Computed values

At the r²SCAN level, MoAlAcO$_{6}$ (P312) shows a mean electron mass of 1.50 electron masses.